{"formula": "free-standing (111) slab of polar orthorhombic (Pca21) HfO2 with 6 cation layers", "case": "polar axis c, 1 OH⁻ on the positive face and 1 H⁺ on the negative face, with 2 Gd for Hf and 1 O vacancy per 45 Å² cell, dopants in the middle layers", "xc": "r²SCAN+rVV10", "remark": "not checked against measurements; the doped film is only metastable", "mean effective coordination number of Gd": 7.8, "mean bond length of Gd [Å]": 2.365, "mean Bader charge of Gd [e]": 2.13, "shortest distance from Gd to Gd [Å]": 3.54, "shortest distance from Gd to O vacancy [Å]": 3.41, "mean change in the bond vectors far from the dopants [Å]": 0.12}